Al3BP3Sb (Amm2, No. 38)
functional: DFT-r2SCAN
remark: doubtful
static εr: 10